Formula, Symmetry, System, Method, Remark, Result
bare (1-102) surface of α-Al2O3, -, "etch step *OH + *OH → *O + H2O(g) (H2O forming from OH and a neighbouring OH; once the site has reacted with 2 HF), 1.22 nm² cell", r2SCAN+rVV10, the initial surface may have a lower form, "energy of the highest occupied state of the initial slab, referenced to vacuum -7.04 eV; LUMO level of the slab before the etch step (E_vac = 0) -2.32 eV"
a-InZnO (In:Zn = 1:2), -, "O atom (bonded to 2 In and 2 Zn; 2.99 Å from the defect) at interstitial H (charge -1; as H on metal; nearest metals Zn at 1.6 Å, Zn at 1.8 Å, Zn at 2.5 Å, In at 2.9 Å and Zn at 3.3 Å)", HSE06 on r2SCAN geometries, such values missed their lab check; a learned potential made the glass; usually not the lowest form at this charge, nuclear quadrupole coupling constant C_Q of ¹⁷O 1.57 MHz
clean GaAs(110), -, "reaction Ga(CH3)3(g) → Ga(CH3)2* + CH3* (dissociative adsorption; Ga(CH3)2 goes to the Bi atom and CH3 to the Ga atom) at two bonded surface atoms (bare Ga and bare Bi), 1.35 nm² cell", HSE06-D3(BJ)//r2SCAN+rVV10, r2SCAN+rVV10 missed its lab check on barriers; a barrierless path may exist, "Ea from the adsorbed state 0.18 eV; energy of the transition state above the separated reactants -0.55 eV; Ea,rev 0.76 eV; ΔE‡_overall, largest rise from any state to a subsequent one 0.18 eV"
"cleavage of hydrogen from surface-bound CH2N, with HCN and H both staying adsorbed, on Ni2Al3(10-11) terminated by aluminum", -, -, rev-vdW-DF2, -, "dTS(C-H), breaking bond 1.92 Å; imaginary frequency of the transition state (magnitude, rigid slab) 545 cm-1; net atomic Bader charges summed over the adsorbate in the transition state -2.52 e; zero-point vibrational energy correction to the forward reaction barrier -0.15 eV"
C on Si's site near the interface of SiO2 on the polar faces of 4H-SiC, -, "4.9 Å into the amorphous SiO2 from interface 1, the Si face, (0001), of 4H-SiC against SiO2, at a site bonded to 4 O, Fermi level at the VBM of 4H-SiC, against graphite and Si", HISS, one site in one model; not checked against measurements, formation energy (q = 0) 7.36 eV
a-InGaZnO4 (cooling rate 3 K/ps), -, "O atom (bonded to 2 In and 2 Zn; 2.62 Å from the defect) at an O vacancy holding one H (charge -1; as H on metal; the missing O was bonded to 2 In and 2 Zn; nearest metals In at 1.7 Å, Zn at 1.9 Å, In at 2.1 Å, Zn at 2.4 Å and Ga at 3.4 Å)", DFT (r2SCAN), "such values missed their lab check; a learned potential made the glass; it may ionize in a larger cell; metals trap two of the electrons, and in HSE06 such forms are almost never as stable as charge +1", nuclear quadrupole coupling constant C_Q of ¹⁷O 2.37 MHz; η (EFG) 0.71
Ta2N, P-31m, Bi on Ta's site, RPBE on r2SCAN geometries, not checked against measurements, "defect formation energy of dissolved Bi, chemical potentials fixed by bulk Bi and bulk Ta 5.28 eV"
bare Ta(110), -, "ordered monolayer of the alkyne C12H5F17 (R-C≡CH → RCC* + ½ H2, R = 1H,1H,2H,2H-perfluorodecyl), 3.72 molecules per nm², 2 per cell", rev-vdW-DF2, this kind of calculation missed its lab check, "height of the monolayer's topmost atom above that of the uncoated surface, excluding hydrogen atoms 14.8 Å"
reaction Al(acac)Cl* → Al(acac)* + Cl* on Al/Cu-terminated θ-CuAl2(101), -, acac: acetylacetonate, harmonic transition-state theory on r2SCAN+rVV10//rev-vdW-DF2, the same calculation in rev-vdW-DF2 missed its lab check on barriers, log10(kf/s⁻¹) at 200 °C 8.4; log10(kf/s⁻¹) at 300 °C 9.4; log10(kf/s⁻¹) at 400 °C 10.2
"HfO2(-111) (monoclinic, hydroxylated, 2.3 terminal OH nm⁻² + 2.3 bridging OH nm⁻²)", -, "C atom (in C6H19N3OTa; bonded to 3 H and N; one of 6 alike) of the adsorbed product of the step O-Ta(NMe2)4* + H2O → O-Ta(NMe2)3(OH)* + HNMe2 (earlier: Ta(NMe2)5 binds at O-H and loses NMe2 as HNMe2), coverage 0.76 per nm²", PBEsol ΔSCF on r2SCAN+rVV10 geometries, not checked against measurements; the product may have lower forms, C 1s XPS binding-energy shift relative to C bonded to 3 H and N in gas-phase pentakis(dimethylamino)tantalum -0.21 eV
initially clean Au(100) after adsorption of 17.8 F atoms per nm², -, "reaction HF(g) → F(surface) + 1/2 H2(g), 1.34 nm² cell", RPBE//r2SCAN+rVV10, "r2SCAN+rVV10 missed its lab check; a rebuilt layer, which a real surface needn't reach", mean reaction energy between zero coverage and this coverage 1.34 eV
a-InGaO (In:Ga = 3:1), -, "O atom (bonded to 4 In; 2.79 Å from the defect) at interstitial H (charge -1; as a hydroxyl; nearest metals Ga at 2.4 Å, In at 2.6 Å, In at 2.7 Å, In at 2.8 Å and In at 2.9 Å)", DFT (r2SCAN), "not checked against measurements; a learned potential made the glass; metals trap two of the electrons, and in HSE06 such forms are almost never as stable as charge +1; includes a lasting rearrangement of the glass; without the cell's charged background, about 0.2 eV higher per unit of positive charge; with the core hole its sign may differ", "initial-state O 1s binding energy relative to the average for oxygen in the defect-free film -0.22 eV; O 1s binding energy shift in the initial-state approximation, relative to the same atom without the defect -0.09 eV"